Computed values

| Compound | Symmetry | System | Method | Result |
|---|---|---|---|---|
| Co2Ga3 | P-4c2 | - | SevenNet-0 (machine-learned potential) | lowest optical phonon frequency at Γ (imaginary shown as negative) -42.32 cm-1 |
| B1 CdSe | - | - | WC | N(E) within ~0.2 eV of EF 0.316 states/eV per atom; Fermi velocity averaged over the Fermi surface 4.233 10⁵ m/s |
| AgNCO | Pm, #6 | - | r2SCAN+rVV10 | average volume per atom 13 Å3/atom |
| Si5S6 | C2/m | +1.6% uniaxial strain along [100] | AM05 | N(E) within ~0.4 eV of EF 0.302 states/eV per atom |
| Zr2GeSb3 | P-4m2 | - | PET-MAD-S 1.6 (machine-learned potential) | lowest optical phonon frequency at Γ (imaginary shown as negative) 75.25 cm-1 |
| ordered Mg0.5Zn0.5Ag2SiS4 | Amm2, #38 | - | DFT (r2SCAN) | E_f -0.7 eV per atom |
| MoTiSe4 | C2/m, #12 | - | r2SCAN+rVV10 | mass per unit volume 6.018 g/cm^3; mean nearest-neighbour distance 2.541 Å; lattice parameter a 13.82 Å; unit-cell parameter b 3.428 Å; c-axis length 5.929 Å; conventional-cell β 115.4 degrees |
| Ba2SrCu3As3 | R32, #155 | R32 atomic arrangement with 42% mixed pairs | optB88-vdW | N(E) within ~0.4 eV of EF 0.280 states/eV per atom |